mBEEF run on CoPdP (P4/nmm) finished: near-Fermi-level density of states (DOS, window half-width ≈ 0.2 eV) = 0.255 states/eV per atom
AM05 run on LaAuSi2 (R-3m) finished: near-Fermi-level density of states (DOS, window half-width ≈ 0.2 eV) = 0.203 states/eV per atom, avg. Fermi velocity vF = 4.951 10⁵ m/s
HSE06 run on Ta₂NbWC₃ (R3m) finished: near-Fermi-level density of states (DOS, window half-width ≈ 0.2 eV) = 0.305 states/eV per atom
vdW-DF-C09 run on Sc₃CuO (Pm3̄m) finished: near-Fermi-level density of states (DOS, window half-width ≈ 0.2 eV) = 0.994 states/eV per atom
GGA-PBEsol run on NiCu₂Sn₂ (P6̄m2), +1.2% shear, axes [11̄00] and [0001] finished: near-Fermi-level density of states (DOS, window half-width ≈ 0.2 eV) = 0.263 states/eV per atom, energy difference ΔE with respect to the unstrained lattice = 0.341 meV per atom, shear stress component = 0.552 GPa
r2SCAN+D3(BJ) run on ordered Zr₀.₅Ti₀.₅Al₃ (P6̄m2) finished: near-Fermi-level density of states (DOS, window half-width ≈ 0.2 eV) = 0.550 states/eV per atom
r²SCAN run on Ga2InN2As (P3m1) finished: near-Fermi-level density of states (DOS, window half-width ≈ 0.2 eV) = 0.087 states/eV per atom, unscreened plasma energy averaged over polarisation directions = 2.141 eV, ωp (basal plane) = 2.431 eV, intraband plasma frequency ωp (E ∥ c) = 1.391 eV, bulk resistivity × MFP, directional mean = 61.79 10⁻¹⁶ Ω m², ρ0λ within the basal plane = 49.22 10⁻¹⁶ Ω m²
GGA-PBEsol run on ZrTiAs₂O (C2/m) finished: near-Fermi-level density of states (DOS, window half-width ≈ 0.2 eV) = 0.228 states/eV per atom
MGGAC run on RuAl (Amm2) finished: near-Fermi-level density of states (DOS, window half-width ≈ 0.2 eV) = 0.676 states/eV per atom
HSE06 run on Sr2PdIn3 (Cm) finished: near-Fermi-level density of states (DOS, window half-width ≈ 0.2 eV) = 0.273 states/eV per atom
GGA-PBEsol run on ordered In₀.₅Ga₀.₅P₀.₂₅Sb₀.₇₅ (R3m) finished: near-Fermi-level density of states (DOS, window half-width ≈ 0.2 eV) = 0.036 states/eV per atom, Hill-averaged shear modulus GH = 26.91 GPa, polycrystalline Young's modulus (Hill) = 68.78 GPa, elastic constant C11 = 91.29 GPa, elastic constant C12 = 33.62 GPa, elastic constant C13 = 27.87 GPa
HSE06 run on LiMgCuSn (F-43m), on the lattice of LiMgPtSn finished: near-Fermi-level density of states (DOS, window half-width ≈ 0.2 eV) = 0.143 states/eV per atom